DFT results

## gaseous MnBr(CO)3, name: bromotricarbonylmanganese
ωB97M-V without VV10//ωB97X-D3(BJ) results
remark: not checked against measurements
orientationally averaged static electronic polarizability: 14.4 Å^3

## Ir (Fm-3m), free-standing 1.16 nm thick (100) film, 6 atomic layers
r2SCAN results
remark: this method missed its lab check on elements' work functions
work function: 5.65 eV

## conversion of adsorbed RhF6 and adsorbed aluminum into adsorbed RhF5 and adsorbed AlF on Rh(111)
optB88-vdW//rev-vdW-DF2 results
remark: this method puts whole depositions too far uphill
reaction energy relative to isolated adsorbed species, without coadsorbate interactions: -3.31 eV

## amorphous Si3N4 with 4.3 NH2 and 4.3 NH per nm², reaction N-H* + Hf(OtBu)4 → N-Hf(OtBu)3* + tBuOH (Hf(OtBu)4 = tetrakis(tert-butoxo)hafnium) at a full inhibitor layer of butanal (bound by butanal → C4H8O*; 0.9 per nm²), 1.16 nm² cell
rev-vdW-DF2//r2SCAN+rVV10 results
remark: not checked against measurements; its edge-sharing tetrahedra may be unusually reactive; one patch of a glass that a learned potential made; the separated products may be too high; the slab has a lower form
energy of the separated products relative to the separated reactants: -0.37 eV

## gas-phase dissociative ionization e⁻ + Zn(CH2tBu)Cl → Zn(CH2tBu)⁺ + Cl + 2 e⁻
PBE0-D3(BJ)//ωB97X-D3(BJ) results
remark: not checked against measurements
thermochemical threshold at 0 K: 11.32 eV

## scission of surface-bound CCHCH2CCCHCHC into surface-bound CCH2CHC and CCHCHC on Ru(0001)
harmonic transition-state theory on RPBE//rev-vdW-DF2 results
remark: close to its periodic image, so may depend on the cell's size
base-10 logarithm of the forward reaction rate constant in s⁻¹ at 200 °C: 4.4
base-10 logarithm of the forward reaction rate constant in s⁻¹ at 300 °C: 5.9
base-10 logarithm of the forward reaction rate constant in s⁻¹ at 400 °C: 7.0
log10 of the reverse reaction rate per site in s⁻¹ at unit coverages and 300 °C: 0.6

## gas-phase electron-impact dissociative ionization GeH2(PH3) + e⁻ → GeH2⁺ (weakly bound complex) + PH3 + 2e⁻
PBE0-D3(BJ)//ωB97X-D3(BJ) results
remark: not checked against measurements
thermochemical threshold at 0 K: 9.79 eV

## OH adsorbed on Si(100)-(2×1), with one F on each dimer atom, coverage 0.85 per nm², intact
r2SCAN+rVV10 results
remark: at best metastable, as a reacted form is lower in r2SCAN+rVV10; a bond of the surface opens
net QTAIM charge of the adsorbate: -0.82 e
VL shift upon adsorption: -0.44 eV
absolute Hirshfeld spin moment of the adsorbate: 0.00 μ_B

## gas-phase reaction cyclo[C(CH2CH3)CH2CH2CH2CH] → cyclo[C(CH2CH3)CHCH2CHCH] + H2
ωB97M-V//PBE0-D3(BJ) results
remark: this method missed its lab check on main-group barriers
Eyring activation enthalpy at 298 K (single step): 249.4 kJ/mol

## ALD surface step Al(N(CH3)2)Cl2* → AlCl2* + N(CH3)2* on the Al/Ni-terminated NiAl(110) slab
rev-vdW-DF2 results
d_TS(Al-N), breaking bond: 3.26 Å
magnitude of the imaginary vibrational wavenumber at the saddle point, slab kept rigid: 64 cm⁻¹
net adsorbate charge at the transition state from Bader analysis: -0.37 e
ZPE correction to E_a,fwd: -0.06 eV

## Mg2Ni3P (R-3m), r2SCAN structure
LAK results
average Fermi velocity: 5.30 ×10⁵ m/s

## bare Mo(110), bis(ethylbenzene)molybdenum adsorbed, 1.12 nm² cell, gas at 10 Pa
transition-state theory on rev-vdW-DF2//r2SCAN+rVV10 results
remark: this method missed its lab check on desorption; a structure isn't fully relaxed; crowded by its periodic images; the adsorbed molecule has a nearly broken bond
log10 of the fractional coverage of physisorbed or chemisorbed intact molecules in equilibrium with the gas at 250 °C, not counting reactions: 0.0